crystal & system & theory & remark & ground-state Bader charge of F [e] & net Bader charge of the core-ionized fluorine atom, core-hole charge included [e] & increase in the adsorbate's Bader electron population with the core hole (an overestimate of the charge transfer) \\
\hline
bare monoclinic HfO2(001) & F atom (bonded to B) of intact adsorbed BF3, coverage 0.95 per nm² & r2SCAN on r2SCAN+rVV10 geometries & the surface is metastable, as it has a lower form; partly dissociated, with a bond stretched by over 18%; at best metastable, as a reacted form is lower; a bond of the surface opens & -0.82 & 0.02 & 0.16 \\